{"formula": "Si0.5Ge0.5(100)-(2×1), with one F on each dimer atom", "case": "etch step (*Ge)(*GeF)(*Si)SiF + HF(g) → (*GeF)(*Si)SiF2 + *GeH (HF breaking the Si-Ge back bond), at the Si that starts bonded to F at 1.59, Si at 2.35, Ge at 2.39 and Ge at 2.47 Å, whose 2.39 Å bond breaks, 1.22 nm² cell", "xc": "HSE06-D3(BJ)//r²SCAN+rVV10 with a ωB97M-V cluster correction", "remark": "not checked against measurements; one random arrangement of the alloy", "E_ads of the reactant (negative if bound) [eV]": -0.48, "reaction energy ΔE_r (product relative to isolated reactants) [eV]": -0.61}
{"formula": "tetragonal α-cristobalite SiO2(101) slab covered by 2.4 OSi(CH3)3 and 2.4 OH per nm²", "case": "etch step (*O)Si(CH3)3 + SF4(g) → (*O)SiF(CH3)2 + CH3(SF3)(g) (SF4 replacing CH3), simulation cell with a 1.63 nm² cross-section parallel to the surface", "xc": "RPBE//r²SCAN+rVV10", "remark": "not checked against measurements", "reactant adsorption energy before reaction (negative means binding) [eV]": 0.51, "E_rxn, isolated reactants to isolated products [eV]": -1.95, "overall reaction energy at the most favorable site found, separated reactants to separated products [eV]": -2.41, "energy change from the separated reactants to the products as adsorbed, desorption not included [eV]": -1.63}